Computed values

| Compound | Symmetry | Functional | Shear modulus G [GPa] | Young's modulus E [GPa] | ν | Calculated density [g cm⁻³] | Bulk modulus of elasticity [GPa] | Universal anisotropy index A^U | measured |
|---|---|---|---|---|---|---|---|---|---|
| MgHgZn2S4 | I-42m, #121 | r²SCAN | 24.8 | 66.3 | 0.34 | 4.61 | 67.9 | 0.96 | - |
| Lu5Re2C7 | Cmmm, #65 | r²SCAN | 112 | 277 | 0.24 | 11.9 | 177 | 0.59 | - |
| K3Tl3PtO8 | R-3m | r²SCAN | 35.8 | 93.3 | 0.30 | 7.21 | 76.8 | 0.38 | - |
| MnRhPdAl | I-4m2, #119 | r²SCAN | 75.9 | 199 | 0.31 | 8.63 | 178 | 1.1 | - |
| TiNb2Sb | Ama2, #40 | r²SCAN | 49.6 | 135 | 0.36 | 8.13 | 161 | 0.54 | - |
| La2IrPd3Al4 | P-4m2, #115 | r²SCAN | 25.7 | 71.6 | 0.39 | 7.66 | 110 | 1.3 | - |
| Nb2PtAu2 | Immm, #71 | r²SCAN | 75.4 | 201 | 0.34 | 15.3 | 204 | 1.9 | - |
| Ca5Pd2Ge | I4/mcm, #140 | r²SCAN | 19.9 | 51.5 | 0.29 | 3.81 | 41.1 | 0.29 | - |
| Ba2Cu6P3 | P-62m, #189 | r²SCAN | 23.8 | 61.5 | 0.29 | 5.65 | 47.8 | 2.0 | - |
| monoclinic potassium chlorate(V) | - | r²SCAN | 10.4 | 26.4 | 0.27 | 2.39 | 17.9 | 1.2 | density = 2.3 g/cm³ (293 K, printed as specific gravity) |
| SmRuAsO | P4/nmm, #129 | r²SCAN | 52.6 | 137 | 0.30 | 8.36 | 107 | 0.80 | - |
| C11H7N5 | Cc, #9 | r2SCAN+rVV10 | 4.5 | 12.2 | 0.35 | 1.51 | 12.8 | 3.5 | - |
| PdGaAl2 | P21/m, #11 | r²SCAN | 35.5 | 95.2 | 0.34 | 5.99 | 88.4 | 2.5 | - |
| LiFeSi2O6 | C2/c, #15 | r2SCAN+U | 66.0 | 167 | 0.27 | 3.41 | 117 | 0.63 | - |
| Hg2CdTe3 | Cc, #9 | r2SCAN+rVV10 | 13.3 | 36.1 | 0.36 | 7.15 | 42.9 | 1.2 | - |
| YCo4Al | P-6m2, #187 | r²SCAN | 61.7 | 161 | 0.30 | 6.83 | 135 | 0.17 | - |